Relaxed structures from a DFT study of the reaction N-W(NtBu)2(NMe2)* + NH3 + NH3 → N-W(NtBu)2(NH2)* + HNMe2 + NH3 (co-reactant's ligand exchange; following N-H* + W(NtBu)2(NMe2)2 → N-W(NtBu)2(NMe2)* + HNMe2; the grafted W is bonded to one NH of the surface) on β-Si3N4(0001) with 6.0 NH2 and 6.0 NH per nm²

They can include metastable forms, forms that only their symmetry keeps from distorting, and reference structures, such as a clean host or a free molecule. Many lattices were held, and may come from another functional. Learned potentials proposed many of the starting structures, and made any amorphous part.

A slab (10 C, 74 H, 74 N, 45 Si and 1 W atoms), relaxed in r2SCAN+rVV10 with the first 60 atoms held:
204
Lattice="13.1581 0 0 -6.5791 11.3953 0 0 0 27.5" pbc="T T F"
H 10.907 0.976 6
H 6.859 1.361 6
H 1.971 1.461 6
H 4.328 4.775 6
H 0.28 5.159 6
H 8.55 5.26 6
H -2.251 8.573 6
H 6.859 8.958 6
H 1.971 9.058 6
H 4.546 1.866 6.36
H -0.657 2.727 6.36
H 9.269 3.005 6.359
H -2.033 5.664 6.36
H 5.922 6.525 6.36
H 2.689 6.803 6.359
H 4.546 9.463 6.36
H -0.657 10.323 6.36
H -3.89 10.602 6.359
N 8.772 0 7.197
Si 10.487 0.212 7.197
Si 7.731 1.379 7.197
Si 1.52 2.207 7.197
N -0.203 2.392 7.197
N 4.609 2.426 7.197
N 8.752 2.779 7.197
N 2.193 3.798 7.197
Si 3.908 4.011 7.197
Si 1.152 5.177 7.197
Si 8.099 6.006 7.197
N -1.97 6.225 7.197
N 6.376 6.191 7.197
N 2.173 6.577 7.197
N -4.386 7.597 7.197
Si -2.672 7.809 7.197
Si 7.731 8.975 7.197
Si 1.52 9.804 7.197
N -0.203 9.989 7.197
N 4.609 10.023 7.197
N -4.406 10.375 7.197
N 4.386 0 8.649
N 10.985 1.02 8.649
N 1.97 1.372 8.649
N 6.783 1.406 8.649
Si 5.059 1.591 8.649
Si -1.152 2.42 8.649
Si 9.251 3.586 8.649
N -2.193 3.799 8.649
N 4.406 4.818 8.649
N 0.203 5.205 8.649
N 8.549 5.171 8.649
Si -1.52 5.389 8.649
Si 5.427 6.218 8.649
Si 2.672 7.384 8.649
N 4.386 7.597 8.649
N -2.173 8.617 8.649
N 1.97 8.969 8.649
N 6.782 9.003 8.649
Si 5.059 9.188 8.649
Si -1.152 10.017 8.649
Si -3.908 11.183 8.649
N 8.775 0 10.125
Si 10.496 0.201 10.105
Si 7.74 1.388 10.096
Si 1.504 2.206 10.104
N -0.221 2.391 10.097
N 4.614 2.412 10.094
N 8.763 2.79 10.093
N 2.191 3.796 10.132
Si 3.912 3.998 10.101
Si 1.16 5.188 10.1
Si 8.085 6.006 10.1
N -1.961 6.212 10.093
N 6.36 6.186 10.094
N 2.183 6.588 10.093
N -4.386 7.597 10.129
Si -2.665 7.798 10.101
Si 7.74 8.988 10.098
Si 1.506 9.805 10.101
N -0.22 9.99 10.095
N 4.619 10.01 10.095
N -4.399 10.391 10.096
N 6.793 1.421 11.545
N 6.796 9.012 11.549
N 4.384 0.001 11.649
N 10.997 0.998 11.568
N 1.94 1.375 11.565
Si 5.074 1.588 11.556
Si -1.165 2.409 11.559
Si 9.25 3.602 11.552
N -2.191 3.801 11.647
N 4.408 4.797 11.557
N 0.218 5.221 11.555
N 8.532 5.173 11.553
Si -1.502 5.389 11.554
Si 5.415 6.201 11.554
Si 2.67 7.4 11.553
N 4.389 7.592 11.641
N -2.17 8.6 11.555
N 1.95 8.968 11.551
Si 5.077 9.178 11.552
Si -1.165 10.006 11.557
Si -3.915 11.199 11.56
N 4.564 2.452 12.94
N 8.76 2.717 12.929
N 6.421 6.21 12.936
N -2.019 6.25 12.935
N 2.179 6.533 12.939
N -0.162 10.006 12.94
N 4.564 10.034 12.935
N -4.409 10.319 12.939
Si 10.464 0.201 13.021
Si 7.727 1.355 12.999
Si 1.532 2.212 13.03
N -0.17 2.443 12.958
Si 3.897 4.023 13.022
Si 1.152 5.173 13.015
Si 8.114 6.003 13.015
Si -2.682 7.824 13.018
Si 7.723 8.953 13.008
Si 1.534 9.796 13.017
N 2.187 11.385 13.139
N 2.189 3.802 13.185
N 8.772 7.591 13.176
H 4.165 1.818 13.633
H 9.485 2.712 13.644
H -0.46 3.198 13.587
H -2.446 5.616 13.612
H 2.93 6.499 13.629
H 6.079 6.888 13.618
H 4.163 9.399 13.626
H -3.655 10.275 13.626
H -0.492 10.689 13.624
H 11.86 1.488 14.293
N 6.753 1.284 14.418
N 2.083 1.373 14.435
N 4.338 4.924 14.431
N 0.137 5.117 14.414
N 8.678 5.17 14.421
N -2.245 8.721 14.43
N 6.724 8.863 14.414
N 2.11 9.009 14.441
N 10.97 1.004 14.473
H -0.533 5.87 14.512
H 1.762 0.421 14.555
H 6.113 2.049 14.587
H 8.351 4.227 14.578
H 5.322 5.117 14.563
H 1.78 8.076 14.642
H -1.265 8.933 14.564
H 6.09 9.628 14.607
H 7.332 1.087 15.227
H 7.236 8.591 15.242
H 1.997 1.899 15.296
H 3.908 4.592 15.285
H 0.634 4.956 15.28
H 8.661 5.714 15.274
H -2.672 8.388 15.285
H 2.085 9.614 15.257
H -2.039 4.424 16.083
H -0.124 10.914 16.267
W 10.719 0.646 16.392
H 5.423 8.483 16.635
H -5.81 10.258 16.643
H 0.278 3.442 16.652
N 9.052 0.155 16.812
H 3.789 9.084 16.935
H 6.993 1.986 16.998
N 5.281 10.563 17.006
C -2.283 4.416 17.148
N 11.326 2.059 17.241
C 4.834 9.197 17.225
H 0.643 9.588 17.16
C 0.258 10.608 17.244
H 9.8 4.243 17.253
H 0.356 0.413 17.401
C 6.681 10.748 17.366
H -2.04 5.395 17.576
C 7.939 0.158 17.745
C 0.01 3.534 17.708
C 7.392 1.578 17.93
C -1.5 3.309 17.864
H -0.579 10.6 17.95
H 0.287 4.533 18.061
H 8.194 2.237 18.274
H 0.574 2.795 18.285
H 4.94 8.923 18.287
H 6.884 10.316 18.357
H 6.589 1.584 18.674
H 2.317 10.055 18.994
C 1.867 11.046 19.102
H 11.602 0.054 19.419
C -1.865 3.271 19.352
H 9.205 0.332 19.494
H 10.229 3.05 19.479
H 2.324 0.455 19.738
H -1.651 4.235 19.823
H 1.045 10.981 19.822
H -1.276 2.503 19.86
N 1.637 1.152 20.006
H 0.776 0.65 20.234
N 5.32 11.237 20.37
H 5.13 10.25 20.512
H 1.974 1.563 20.871
H 11.261 0.342 20.982

A slab (10 C, 74 H, 74 N, 45 Si and 1 W atoms), relaxed in r2SCAN+rVV10 with the first 60 atoms held:
204
Lattice="13.1581 0 0 -6.5791 11.3953 0 0 0 27.5" pbc="T T F"
H 10.907 0.976 6
H 6.859 1.361 6
H 1.971 1.461 6
H 4.328 4.775 6
H 0.28 5.159 6
H 8.55 5.26 6
H -2.251 8.573 6
H 6.859 8.958 6
H 1.971 9.058 6
H 4.546 1.866 6.36
H -0.657 2.727 6.36
H 9.268 3.005 6.359
H -2.033 5.664 6.36
H 5.922 6.525 6.36
H 2.69 6.803 6.359
H 4.546 9.463 6.36
H -0.657 10.323 6.36
H -3.89 10.602 6.359
N 8.772 0 7.197
Si 10.487 0.212 7.197
Si 7.731 1.378 7.197
Si 1.52 2.207 7.197
N -0.203 2.392 7.197
N 4.609 2.426 7.197
N 8.752 2.779 7.197
N 2.193 3.798 7.197
Si 3.908 4.011 7.197
Si 1.152 5.177 7.197
Si 8.099 6.006 7.197
N -1.97 6.225 7.197
N 6.376 6.19 7.197
N 2.173 6.577 7.197
N -4.386 7.597 7.197
Si -2.672 7.809 7.197
Si 7.731 8.975 7.197
Si 1.52 9.804 7.197
N -0.203 9.989 7.197
N 4.609 10.023 7.197
N -4.406 10.375 7.197
N 4.386 0 8.649
N 10.985 1.02 8.649
N 1.97 1.372 8.649
N 6.782 1.406 8.649
Si 5.059 1.591 8.649
Si -1.152 2.42 8.649
Si 9.251 3.586 8.649
N -2.193 3.798 8.649
N 4.406 4.818 8.649
N 0.203 5.205 8.649
N 8.549 5.171 8.649
Si -1.52 5.39 8.649
Si 5.427 6.218 8.649
Si 2.672 7.384 8.649
N 4.386 7.597 8.649
N -2.173 8.617 8.649
N 1.97 8.969 8.649
N 6.782 9.003 8.649
Si 5.059 9.188 8.649
Si -1.152 10.017 8.649
Si -3.908 11.183 8.649
N 8.774 0.001 10.126
Si 10.495 0.2 10.102
Si 7.74 1.389 10.098
Si 1.505 2.206 10.103
N -0.22 2.393 10.096
N 4.613 2.411 10.095
N 8.763 2.791 10.095
N 2.192 3.796 10.132
Si 3.912 3.997 10.1
Si 1.162 5.188 10.098
Si 8.084 6.006 10.102
N -1.962 6.213 10.092
N 6.359 6.185 10.094
N 2.184 6.588 10.094
N 8.771 7.595 10.124
Si -2.668 7.8 10.102
Si 7.738 8.987 10.101
Si 1.505 9.805 10.102
N -0.22 9.99 10.096
N 4.618 10.01 10.096
N -4.4 10.391 10.096
N 6.793 1.424 11.548
Si -1.501 5.391 11.548
N 10.997 0.999 11.562
N 1.941 1.375 11.564
Si 5.073 1.585 11.556
Si -1.166 2.411 11.554
Si 9.246 3.604 11.555
N 4.404 4.799 11.555
N 0.219 5.219 11.553
N 8.528 5.171 11.557
Si 5.415 6.201 11.555
Si 2.672 7.404 11.552
N 4.39 7.594 11.642
N -2.173 8.599 11.555
N 1.952 8.97 11.552
N 6.795 9.013 11.553
Si 5.079 9.18 11.555
Si -1.165 10.001 11.56
Si -3.916 11.196 11.562
N -2.192 3.804 11.652
N -2.196 11.394 11.651
N 4.56 2.45 12.938
N 8.766 2.716 12.939
N 6.417 6.199 12.937
N -2.005 6.264 12.928
N 2.182 6.535 12.938
N -0.162 9.996 12.942
N 4.571 10.039 12.939
N -4.418 10.325 12.944
Si 10.464 0.203 13.015
Si 7.724 1.354 13.005
Si 1.534 2.211 13.026
N -0.168 2.45 12.952
Si 3.894 4.021 13.017
Si 1.155 5.177 13.009
Si 8.112 6.012 13.021
Si -2.687 7.835 13.027
Si 7.718 8.955 13.02
Si 1.533 9.796 13.02
N 2.188 11.386 13.14
N 2.186 3.803 13.188
N 8.77 7.594 13.151
H 4.165 1.817 13.634
H 9.534 2.633 13.605
H -0.46 3.204 13.58
H -2.335 5.618 13.639
H 2.929 6.505 13.631
H 6.076 6.872 13.626
H 4.183 9.406 13.64
H -3.66 10.272 13.628
H -0.504 10.659 13.639
H 11.869 1.514 14.231
N 10.97 1.054 14.435
N 6.748 1.274 14.423
N 2.082 1.377 14.435
N 4.343 4.913 14.432
N 0.146 5.142 14.418
N -2.289 8.706 14.449
N 6.741 8.846 14.439
N 2.11 9.015 14.449
H 8.561 4.204 14.523
N 8.54 5.215 14.491
H -0.463 5.944 14.529
H 1.773 0.421 14.558
H 6.117 2.046 14.595
H 5.337 5.065 14.552
H 1.771 8.085 14.654
H -1.328 8.93 14.657
H 6.123 9.614 14.67
H 9.222 5.645 15.099
H 7.33 1.077 15.231
H 7.283 8.546 15.243
H 1.995 1.908 15.293
H 3.937 4.534 15.279
H 0.672 4.982 15.269
H -2.847 8.493 15.275
H 2.074 9.622 15.263
H 7.093 5.73 15.958
H -1.801 4.603 16.055
W 10.747 0.774 16.369
H 5.682 6.447 16.37
H -0.107 11.015 16.488
H 0.434 3.501 16.737
N 6.568 6.123 16.747
N 9.086 0.311 16.833
H -5.809 10.203 16.837
H 5.494 8.61 16.867
H 7.023 2.116 16.983
H 3.829 9.207 17.003
N 5.305 10.703 16.989
H 0.436 0.526 17.11
C -2.089 4.608 17.11
H 8.219 7.395 17.135
N -4.046 7.898 17.081
N 11.364 2.218 17.161
H 9.98 4.53 17.182
C 4.854 9.366 17.338
H 6.353 5.352 17.373
H 0.743 9.76 17.41
C 6.694 10.911 17.364
H -3.345 7.263 17.451
C 0.339 10.776 17.457
H -1.768 5.555 17.558
H -4.1 8.668 17.74
C 8.031 0.371 17.827
C -1.429 3.427 17.834
C 0.099 3.563 17.776
C 7.473 1.796 17.926
H 8.282 2.491 18.169
H 0.421 4.518 18.203
H -0.452 10.795 18.213
H 0.573 2.754 18.339
H 4.903 9.209 18.428
H 6.834 10.761 18.447
H 6.71 1.855 18.708
H 2.479 10.364 19.126
C 2.049 11.367 19.184
C -1.887 3.383 19.295
H 10.184 3.289 19.351
H 9.421 0.67 19.465
H -1.442 2.523 19.804
H -1.589 4.295 19.822
H 1.28 11.373 19.964

A slab (10 C, 68 H, 72 N, 45 Si and 1 W atoms), relaxed in r2SCAN+rVV10 with the first 60 atoms held:
196
Lattice="13.1581 0 0 -6.5791 11.3953 0 0 0 27.5" pbc="T T F"
H 10.907 0.976 6
H 6.859 1.361 6
H 1.971 1.461 6
H 4.328 4.775 6
H 0.28 5.159 6
H 8.55 5.26 6
H -2.251 8.573 6
H 6.859 8.958 6
H 1.971 9.058 6
H 4.546 1.866 6.36
H -0.657 2.727 6.36
H 9.268 3.005 6.359
H -2.033 5.664 6.36
H 5.922 6.525 6.36
H 2.69 6.803 6.359
H 4.546 9.463 6.36
H -0.657 10.323 6.36
H -3.89 10.602 6.359
N 8.772 0 7.197
Si 10.487 0.212 7.197
Si 7.731 1.378 7.197
Si 1.52 2.207 7.197
N -0.203 2.392 7.197
N 4.609 2.426 7.197
N 8.752 2.779 7.197
N 2.193 3.798 7.197
Si 3.908 4.011 7.197
Si 1.152 5.177 7.197
Si 8.099 6.006 7.197
N -1.97 6.225 7.197
N 6.376 6.19 7.197
N 2.173 6.577 7.197
N -4.386 7.597 7.197
Si -2.672 7.809 7.197
Si 7.731 8.975 7.197
Si 1.52 9.804 7.197
N -0.203 9.989 7.197
N 4.609 10.023 7.197
N -4.406 10.375 7.197
N 4.386 0 8.649
N 10.985 1.02 8.649
N 1.97 1.372 8.649
N 6.782 1.406 8.649
Si 5.059 1.591 8.649
Si -1.152 2.42 8.649
Si 9.251 3.586 8.649
N -2.193 3.798 8.649
N 4.406 4.818 8.649
N 0.203 5.205 8.649
N 8.549 5.171 8.649
Si -1.52 5.39 8.649
Si 5.427 6.218 8.649
Si 2.672 7.384 8.649
N 4.386 7.597 8.649
N -2.173 8.617 8.649
N 1.97 8.969 8.649
N 6.782 9.003 8.649
Si 5.059 9.188 8.649
Si -1.152 10.017 8.649
Si -3.908 11.183 8.649
N 8.775 0 10.124
Si 10.495 0.2 10.103
Si 7.74 1.388 10.097
Si 1.505 2.207 10.104
N -0.22 2.392 10.097
N 4.614 2.412 10.095
N 8.762 2.791 10.094
N 2.191 3.797 10.132
Si 3.912 3.998 10.102
Si 1.16 5.189 10.101
Si 8.085 6.007 10.101
N -1.961 6.213 10.094
N 6.36 6.187 10.094
N 2.183 6.587 10.094
N -4.386 7.597 10.13
Si -2.665 7.798 10.102
Si 7.739 8.988 10.1
Si 1.506 9.805 10.101
N -0.22 9.99 10.095
N 4.619 10.01 10.095
N -4.4 10.392 10.096
N 6.793 1.42 11.546
N 4.384 0.001 11.649
N 10.998 0.999 11.563
N 1.941 1.376 11.564
Si 5.074 1.588 11.556
Si -1.165 2.41 11.557
Si 9.248 3.603 11.552
N -2.192 3.802 11.647
N 4.409 4.798 11.558
N 0.218 5.221 11.557
N 8.532 5.174 11.554
Si -1.502 5.389 11.555
Si 5.416 6.202 11.555
Si 2.67 7.401 11.554
N 4.388 7.593 11.642
N -2.17 8.6 11.556
N 1.949 8.967 11.551
N 6.796 9.013 11.551
Si 5.077 9.179 11.554
Si -1.165 10.006 11.557
Si -3.915 11.2 11.56
N 4.566 2.451 12.941
N 8.758 2.719 12.929
N 6.421 6.213 12.937
N -2.019 6.25 12.938
N 2.179 6.533 12.94
N -0.162 10.006 12.94
N 4.565 10.037 12.935
N -4.41 10.322 12.941
Si 10.463 0.204 13.014
Si 7.727 1.356 13.001
Si 1.533 2.213 13.028
N -0.168 2.446 12.954
Si 3.899 4.023 13.023
Si 1.153 5.173 13.015
Si 8.115 6.005 13.015
Si -2.682 7.825 13.019
Si 7.722 8.957 13.013
Si 1.534 9.796 13.016
N 2.186 11.385 13.135
N 2.192 3.802 13.186
N 8.772 7.594 13.178
H 4.171 1.818 13.637
H 9.485 2.71 13.642
H -0.46 3.198 13.586
H -2.448 5.616 13.613
H 2.93 6.498 13.631
H 6.082 6.896 13.616
H 4.168 9.404 13.63
H -3.656 10.279 13.628
H -0.492 10.687 13.626
H 11.852 1.507 14.28
N 6.759 1.282 14.426
N 2.081 1.376 14.436
N 4.344 4.924 14.431
N 0.142 5.115 14.42
N 8.677 5.171 14.422
N -2.244 8.721 14.431
N 6.729 8.867 14.422
N 2.107 9.012 14.443
N 10.961 1.023 14.454
H -0.529 5.869 14.513
H 1.755 0.426 14.562
H 6.124 2.049 14.603
H 8.348 4.227 14.573
H 5.329 5.124 14.551
H 1.776 8.079 14.646
H -1.264 8.933 14.565
H 6.097 9.631 14.632
H 7.342 1.078 15.232
H 7.242 8.583 15.247
H 1.994 1.909 15.292
H 3.931 4.579 15.288
H 0.655 4.979 15.282
H 8.641 5.714 15.276
H -2.672 8.391 15.286
H 2.077 9.62 15.256
H -2.028 4.509 16.25
H -0.158 10.912 16.323
W 10.707 0.641 16.368
H 5.452 8.45 16.749
N 9.041 0.145 16.782
H 0.262 3.5 16.769
H 3.789 9.043 16.822
H 7.307 10.032 16.969
N 5.259 10.542 16.952
H 6.965 1.943 17.073
H 0.657 9.562 17.136
H 0.383 0.356 17.204
N 11.308 2.049 17.231
C 4.792 9.191 17.221
C -2.293 4.417 17.306
C 0.268 10.576 17.272
H 9.787 4.242 17.373
C 6.614 10.745 17.437
C 7.963 0.118 17.754
C -0.019 3.486 17.825
H -2.056 5.357 17.817
C -1.532 3.25 17.946
C 7.411 1.531 17.983
H -0.536 10.534 18.013
H 8.22 2.195 18.298
H 0.533 2.682 18.32
H 0.266 4.437 18.286
H 4.78 8.992 18.304
H 6.669 10.598 18.528
H 6.642 1.518 18.761
H 2.366 9.979 18.934
C 1.949 10.979 19.077
H 9.324 0.24 19.439
C 11.237 3.1 19.42
H 10.16 2.941 19.514
H 1.164 10.923 19.838
H 11.751 2.24 19.858
H -1.65 3.995 19.987

A slab (10 C, 68 H, 72 N, 45 Si and 1 W atoms), relaxed in r2SCAN+rVV10 with the first 60 atoms held:
196
Lattice="13.1581 0 0 -6.5791 11.3953 0 0 0 27.5" pbc="T T F"
H 10.907 0.976 6
H 6.859 1.361 6
H 1.971 1.461 6
H 4.328 4.775 6
H 0.28 5.159 6
H 8.55 5.26 6
H -2.251 8.573 6
H 6.859 8.958 6
H 1.971 9.058 6
H 4.546 1.866 6.36
H -0.657 2.727 6.36
H 9.268 3.005 6.359
H -2.033 5.664 6.36
H 5.922 6.525 6.36
H 2.69 6.803 6.359
H 4.546 9.463 6.36
H -0.657 10.323 6.36
H -3.89 10.602 6.359
N 8.772 0 7.197
Si 10.487 0.212 7.197
Si 7.731 1.378 7.197
Si 1.52 2.207 7.197
N -0.203 2.392 7.197
N 4.609 2.426 7.197
N 8.752 2.779 7.197
N 2.193 3.798 7.197
Si 3.908 4.011 7.197
Si 1.152 5.177 7.197
Si 8.099 6.006 7.197
N -1.97 6.225 7.197
N 6.376 6.19 7.197
N 2.173 6.577 7.197
N -4.386 7.597 7.197
Si -2.672 7.809 7.197
Si 7.731 8.975 7.197
Si 1.52 9.804 7.197
N -0.203 9.989 7.197
N 4.609 10.023 7.197
N -4.406 10.375 7.197
N 4.386 0 8.649
N 10.985 1.02 8.649
N 1.97 1.372 8.649
N 6.782 1.406 8.649
Si 5.059 1.591 8.649
Si -1.152 2.42 8.649
Si 9.251 3.586 8.649
N -2.193 3.798 8.649
N 4.406 4.818 8.649
N 0.203 5.205 8.649
N 8.549 5.171 8.649
Si -1.52 5.39 8.649
Si 5.427 6.218 8.649
Si 2.672 7.384 8.649
N 4.386 7.597 8.649
N -2.173 8.617 8.649
N 1.97 8.969 8.649
N 6.782 9.003 8.649
Si 5.059 9.188 8.649
Si -1.152 10.017 8.649
Si -3.908 11.183 8.649
N 8.774 0 10.125
Si 10.495 0.2 10.103
Si 7.74 1.388 10.098
Si 1.504 2.207 10.104
N -0.22 2.393 10.097
N 4.613 2.412 10.095
N 8.762 2.791 10.094
N 2.191 3.797 10.133
Si 3.912 3.998 10.102
Si 1.16 5.189 10.101
Si 8.085 6.006 10.101
N -1.961 6.213 10.094
N 6.36 6.186 10.094
N 2.183 6.587 10.094
N -4.386 7.597 10.13
Si -2.666 7.798 10.101
Si 7.739 8.987 10.1
Si 1.506 9.805 10.101
N -0.22 9.99 10.095
N 4.619 10.01 10.095
N -4.4 10.391 10.096
N 6.793 1.42 11.547
N 4.383 0.001 11.649
N 10.997 0.998 11.563
N 1.941 1.376 11.564
Si 5.074 1.587 11.556
Si -1.166 2.41 11.556
Si 9.247 3.602 11.554
N -2.193 3.802 11.647
N 4.409 4.798 11.557
N 0.217 5.221 11.556
N 8.532 5.174 11.554
Si -1.503 5.389 11.554
Si 5.416 6.201 11.555
Si 2.67 7.401 11.553
N 4.389 7.592 11.642
N -2.171 8.6 11.556
N 1.949 8.968 11.551
N 6.796 9.013 11.552
Si 5.077 9.178 11.554
Si -1.165 10.006 11.557
Si -3.915 11.199 11.56
N 4.564 2.451 12.94
N 8.756 2.719 12.932
N 6.421 6.21 12.938
N -2.018 6.251 12.937
N 2.179 6.533 12.94
N -0.163 10.006 12.94
N 4.563 10.036 12.934
N -4.409 10.322 12.941
Si 10.462 0.204 13.015
Si 7.725 1.355 13.003
Si 1.532 2.213 13.027
N -0.169 2.446 12.954
Si 3.898 4.023 13.022
Si 1.152 5.173 13.015
Si 8.116 6.005 13.017
Si -2.682 7.825 13.019
Si 7.722 8.957 13.014
Si 1.533 9.796 13.016
N 2.186 11.385 13.136
N 2.19 3.802 13.185
N 8.772 7.594 13.178
H 4.167 1.817 13.634
H 9.484 2.707 13.643
H -0.46 3.2 13.584
H -2.446 5.616 13.613
H 2.93 6.499 13.63
H 6.08 6.891 13.618
H 4.165 9.402 13.629
H -3.654 10.277 13.626
H -0.491 10.69 13.624
H 11.86 1.503 14.267
N 6.752 1.274 14.423
N 2.079 1.375 14.436
N 4.34 4.923 14.431
N 0.14 5.113 14.419
N 8.682 5.175 14.424
N -2.244 8.721 14.43
N 6.728 8.87 14.423
N 2.105 9.011 14.443
N 10.967 1.026 14.451
H -0.529 5.868 14.517
H 1.758 0.423 14.557
H 6.116 2.041 14.598
H 8.36 4.231 14.586
H 5.323 5.122 14.559
H 1.771 8.078 14.643
H -1.265 8.936 14.566
H 6.096 9.634 14.63
H 7.33 1.07 15.232
H 7.241 8.591 15.249
H 1.985 1.906 15.293
H 3.918 4.584 15.286
H 0.65 4.966 15.281
H 8.672 5.72 15.276
H -2.676 8.399 15.287
H 2.064 9.618 15.257
H -1.909 4.493 16.206
W 10.721 0.653 16.367
H -0.124 10.891 16.378
H 5.399 8.447 16.716
N 9.051 0.187 16.794
H 0.347 3.464 16.828
H 3.752 9.073 16.838
H 6.944 1.955 17.04
H 7.294 10 16.991
N 5.253 10.54 16.953
H 0.391 0.331 17.215
N 11.342 2.055 17.225
C 4.767 9.195 17.214
H 9.866 4.277 17.292
C -2.21 4.428 17.255
H 0.708 9.591 17.252
C 0.304 10.604 17.342
C 6.606 10.726 17.449
C 7.986 0.182 17.78
H -1.968 5.372 17.756
C -1.495 3.256 17.939
C 0.024 3.457 17.873
C 7.414 1.593 17.958
H -0.501 10.585 18.084
H 8.217 2.285 18.226
H 0.312 4.402 18.344
H 4.776 8.981 18.295
H 0.54 2.641 18.388
H 6.649 10.582 18.54
H 6.661 1.602 18.751
H 2.438 10.113 19.007
C 1.995 11.106 19.118
H 9.356 0.402 19.447
C 11.216 3.135 19.398
H 10.133 3 19.455
H 11.695 2.274 19.871
H 1.218 11.058 19.888
H -1.675 4.036 19.96

A slab (8 C, 64 H, 72 N, 45 Si and 1 W atoms), relaxed in r2SCAN+rVV10 with the first 60 atoms held:
190
Lattice="13.1581 0 0 -6.5791 11.3953 0 0 0 27.5" pbc="T T F"
H 10.907 0.976 6
H 6.859 1.361 6
H 1.971 1.461 6
H 4.328 4.775 6
H 0.28 5.159 6
H 8.55 5.26 6
H -2.251 8.573 6
H 6.859 8.958 6
H 1.971 9.058 6
H 4.546 1.866 6.36
H -0.657 2.727 6.36
H 9.269 3.005 6.359
H -2.033 5.664 6.36
H 5.922 6.525 6.36
H 2.689 6.803 6.359
H 4.546 9.463 6.36
H -0.657 10.323 6.36
H -3.89 10.602 6.359
N 8.772 0 7.197
Si 10.487 0.212 7.197
Si 7.731 1.379 7.197
Si 1.52 2.207 7.197
N -0.203 2.392 7.197
N 4.609 2.426 7.197
N 8.752 2.779 7.197
N 2.193 3.798 7.197
Si 3.908 4.011 7.197
Si 1.152 5.177 7.197
Si 8.099 6.006 7.197
N -1.97 6.225 7.197
N 6.376 6.191 7.197
N 2.173 6.577 7.197
N -4.386 7.597 7.197
Si -2.672 7.809 7.197
Si 7.731 8.975 7.197
Si 1.52 9.804 7.197
N -0.203 9.989 7.197
N 4.609 10.023 7.197
N -4.406 10.375 7.197
N 4.386 0 8.649
N 10.985 1.02 8.649
N 1.97 1.372 8.649
N 6.783 1.406 8.649
Si 5.059 1.591 8.649
Si -1.152 2.42 8.649
Si 9.251 3.586 8.649
N -2.193 3.799 8.649
N 4.406 4.818 8.649
N 0.203 5.205 8.649
N 8.549 5.171 8.649
Si -1.52 5.389 8.649
Si 5.427 6.218 8.649
Si 2.672 7.384 8.649
N 4.386 7.597 8.649
N -2.173 8.617 8.649
N 1.97 8.969 8.649
N 6.782 9.003 8.649
Si 5.059 9.188 8.649
Si -1.152 10.017 8.649
Si -3.908 11.183 8.649
N 8.774 -0.001 10.124
Si 10.495 0.2 10.101
Si 7.74 1.388 10.097
Si 1.505 2.206 10.103
N -0.22 2.393 10.096
N 4.613 2.412 10.094
N 8.762 2.79 10.093
N 2.192 3.797 10.132
Si 3.913 3.998 10.101
Si 1.16 5.188 10.1
Si 8.085 6.007 10.1
N -1.961 6.213 10.094
N 6.36 6.187 10.094
N 2.184 6.588 10.094
N -4.386 7.597 10.129
Si -2.665 7.798 10.101
Si 7.739 8.987 10.101
Si 1.506 9.804 10.101
N -0.22 9.99 10.095
N 4.62 10.01 10.095
N -4.4 10.391 10.095
N 6.792 1.42 11.545
N 4.384 0 11.649
N 10.995 1.001 11.559
N 1.941 1.374 11.563
Si 5.074 1.587 11.555
Si -1.165 2.411 11.555
Si 9.248 3.603 11.551
N -2.192 3.802 11.646
N 4.41 4.798 11.557
N 0.218 5.22 11.556
N 8.533 5.174 11.553
Si -1.502 5.389 11.554
Si 5.417 6.202 11.556
Si 2.67 7.4 11.554
N 4.389 7.593 11.645
N -2.169 8.6 11.556
N 1.95 8.967 11.551
N 6.797 9.012 11.554
Si 5.078 9.18 11.555
Si -1.164 10.005 11.557
Si -3.915 11.198 11.56
N 4.564 2.451 12.939
N 8.756 2.72 12.928
N 6.423 6.211 12.938
N -2.015 6.251 12.938
N 2.176 6.532 12.941
N -0.161 10.005 12.941
N 4.565 10.044 12.934
N -4.408 10.32 12.94
Si 10.458 0.209 13.009
Si 7.724 1.357 13.001
Si 1.532 2.211 13.026
N -0.17 2.442 12.953
Si 3.898 4.022 13.02
Si 1.151 5.17 13.015
Si 8.118 6.004 13.016
Si -2.68 7.824 13.019
Si 7.723 8.955 13.019
Si 1.535 9.796 13.017
N 2.184 11.387 13.133
N 2.191 3.8 13.18
N -4.384 7.592 13.178
H 4.166 1.818 13.634
H 9.481 2.714 13.643
H -0.461 3.194 13.585
H -2.441 5.616 13.615
H 2.928 6.496 13.63
H 6.086 6.895 13.617
H 4.17 9.411 13.63
H -3.654 10.278 13.627
H -0.49 10.688 13.625
H 11.853 1.504 14.281
N 6.755 1.282 14.423
N 2.079 1.375 14.435
N 4.338 4.924 14.428
N 0.142 5.102 14.421
N 8.684 5.17 14.423
N -2.241 8.721 14.43
N 6.731 8.866 14.429
N 2.114 9.012 14.442
N 10.952 1.037 14.45
H -0.525 5.856 14.531
H 1.756 0.423 14.554
H 6.117 2.048 14.595
H 8.35 4.228 14.579
H 5.321 5.128 14.552
H 1.783 8.078 14.64
H -1.261 8.935 14.562
H 6.095 9.625 14.638
H 7.338 1.084 15.23
H 1.976 1.904 15.292
H 3.921 4.582 15.284
H 0.649 4.936 15.281
H 8.654 5.715 15.274
H -2.669 8.396 15.287
H 7.242 8.595 15.261
H 2.078 9.614 15.26
W 10.702 0.602 16.346
H -1.794 4.407 16.34
H -0.178 10.938 16.329
N 9.011 0.206 16.758
H 4.773 9.469 16.824
N 5.154 10.405 16.829
H 0.438 3.352 16.934
H 6.931 1.979 17.06
H 0.656 9.604 17.148
H 6.082 10.424 17.224
N 11.414 1.928 17.25
C 0.257 10.614 17.278
H 9.973 4.175 17.412
C -2.099 4.304 17.385
C 7.947 0.171 17.744
H -1.84 5.22 17.926
C 7.383 1.578 17.971
C -1.411 3.09 18.022
C 0.112 3.268 17.975
H -0.542 10.571 18.025
H 8.186 2.253 18.279
H 0.61 2.404 18.423
H 0.416 4.168 18.519
H 6.618 1.563 18.753
H 2.393 10.052 18.912
C 1.954 11.042 19.062
H 9.318 0.317 19.42
H 10.201 2.794 19.513
C 11.286 2.914 19.471
H 1.177 10.966 19.83
H 11.748 2.027 19.912
H -1.596 3.786 20.072
